DFT results

compound	symmetry	case	theory	remark	top zone-centre optical mode [1/cm]
cubic Ba₂TiMnO₆	Fm-3m	on the lattice of Ba2ZrMnO6	PET-OMat-S (machine-learned potential)	without LO-TO splitting	515
trigonal InGa₂N₃	P3m1	-	PBEsol	without LO-TO splitting	708
SnSiSe4	I-4	-	PBEsol	without LO-TO splitting	423
triclinic CsSiS₃	P-1	+1.5% uniaxial strain along [100]	PBEsol	without LO-TO splitting	546
triclinic AgPbAsO₄	P-1	-	PBEsol	without LO-TO splitting	776
tetragonal CaPtZn₂	P4/mmm	-	HSE06	without LO-TO splitting	254
Heusler TaNi₂Al	-	-	EAM (force field)	without LO-TO splitting	274
Fe2CoSn	F-43m	-	PET-OMat-S (machine-learned potential)	without LO-TO splitting	242
rhombohedral TlInS₂	R3m	-	PET-OMAD-S (machine-learned potential)	without LO-TO splitting	266
rhombohedral CdAl₄As₄Se	R3m	-	PBEsol	without LO-TO splitting	382
tetragonal ordered Mg₀.₄Cd₀.₆Te	I-4m2	-	r²SCAN	without LO-TO splitting	278
Zn4InGaO7	P63/mmc	-2.4% biaxial strain in the (0001) plane	PBEsol	without LO-TO splitting	651
trigonal Sn₂GeSi₉	P3m1	-1.2% uniaxial strain along [0001]	PBEsol	without LO-TO splitting	475
rhombohedral AuSn₂	R-3m	-	optB88-vdW	without LO-TO splitting	96
tetragonal LaGaSi	I4₁md	-	PET-OMAD-S (machine-learned potential)	without LO-TO splitting	354
hexagonal Ta₃V₂N₅	P-6m2	-	PBEsol	without LO-TO splitting	656
VIr2Rh	P4/mmm	-1% biaxial strain in the (110) plane	PET-OMAD-S (machine-learned potential)	without LO-TO splitting	240
monoclinic CdHgSeTe	Pm	+1.6% uniaxial strain along [001]	Stillinger-Weber (force field)	without LO-TO splitting	232
tetragonal AgNi₇	P4/mmm	on the lattice of AgCu7	PBEsol	without LO-TO splitting	251
monoclinic AlGaSb₂O₈	P2	+1% biaxial strain in the (001) plane	r²SCAN	without LO-TO splitting	780
orthorhombic F	Cmce	at 3 GPa	PBEsol+D3(BJ)	without LO-TO splitting	918
cubic RuNiCuGa	F-43m	-	HSE06	without LO-TO splitting	244
orthorhombic PbMgSnTe₃	Imm2	-	MACE-MPA-0 (machine-learned potential)	without LO-TO splitting	173
orthorhombic OsP₄	C222₁	-	LDA	without LO-TO splitting	548
cubic VRu₂Mg	Fm-3m	at 10 GPa	HSE06	without LO-TO splitting	393
trigonal SrLaPt₂Sb₂	P-3m1	-	PBEsol	without LO-TO splitting	191
tetragonal V₄MoC₄	I4/m	-	HSE06	without LO-TO splitting	762
tetragonal Ca₈LiPd₃	P422	-	r²SCAN	without LO-TO splitting	301
hexagonal Ca₄N₂ClI	P-6m2	at 8 GPa	r²SCAN	without LO-TO splitting	542
orthorhombic Ga₃BP₃Bi	Amm2	-	r²SCAN	without LO-TO splitting	624
rhombohedral In₃Al₂N₃As₂	R3m	at 1.5 GPa	PET-OMat-S (machine-learned potential)	without LO-TO splitting	631
cubic SbRh₃	Pm-3m	-2.4% biaxial strain in the (001) plane	PBEsol	without LO-TO splitting	255